Simulation summary

- H impurity in the Σ5 (001) twist GB of fcc Rh, Γ = 1/0.72 atoms/nm²: DFT-r2SCAN (remark: not checked against measurements) energy change on moving the solute from an interstitial site in bulk Rh to its most stable site on either fracture surface -0.88 eV